Calculated properties

1. Si(001) with an overlayer of SiO$_{2}$ (model 2), Si atom (bonded to 1 O at 1.66 Å, 1 N at 1.70 Å and 2 Si at 2.35 to 2.37 Å; bonded to the added N; 2.7 Å into the Si from the interface) at a regular Si-Si bond with added NH (charge 0; 1.4 Å into the Si from the interface) in a stack: r2SCAN ΔSCF on HSE06 geometries (remark: atoms' shifts narrowly missed their lab check; one small model of the interface; the frozen core made Si's shifts 12% too large in test molecules) ΔBE (Si 2p, same atom, with defect minus without) 0.36 eV